First-principles data

Task: estimate the transition-state theory on PBEsol with r²SCAN+rVV10's prefactor result for a lone H ad-atom on Os(0001) (remark: the same calculation in r2SCAN+rVV10 missed its lab check on barriers).
Answer: surface-diffusion hop rate per path, lowest-barrier direction, 25 °C 1.7e+11 s⁻¹ and surface-diffusion hop rate per path, lowest-barrier direction, 100 °C 4.1e+11 s⁻¹

Task: estimate the transition-state theory on r²SCAN+rVV10 result for a single Au adatom on bare monoclinic HfO2(-111) (remark: this method missed its lab check on barriers).
Answer: surface-diffusion hop rate per path, lowest-barrier direction, 25 °C 360000 s⁻¹, surface-diffusion hop rate per path, lowest-barrier direction, 100 °C 8.2e+06 s⁻¹, surface-diffusion hop rate per path, lowest-barrier direction, 250 °C 2.9e+08 s⁻¹ and surface-diffusion hop rate per path, lowest-barrier direction, 400 °C 2.1e+09 s⁻¹

Task: estimate the transition-state theory on PBEsol with r²SCAN+rVV10's prefactor result for a single W adatom on the Mo(110) surface whose outermost layer is one-quarter Ge (remark: not checked against measurements; the added element's arrangement is assumed).
Answer: surface-diffusion hop rate per path, lowest-barrier direction, 25 °C 2.7e-06 s⁻¹, surface-diffusion hop rate per path, lowest-barrier direction, 100 °C 0.011 s⁻¹, surface-diffusion hop rate per path, lowest-barrier direction, 250 °C 130 s⁻¹ and surface-diffusion hop rate per path, lowest-barrier direction, 400 °C 24000 s⁻¹

Task: estimate the transition-state theory on RPBE with PBEsol's prefactor result for a lone Pd ad-atom on Rh(111) (remark: the same calculation in r2SCAN+rVV10 missed its lab check on barriers; only a scale, as the barrier is under 3 kT).
Answer: surface-diffusion hop rate per path, lowest-barrier direction, 250 °C 1.4e+11 s⁻¹ and surface-diffusion hop rate per path, lowest-barrier direction, 400 °C 2.5e+11 s⁻¹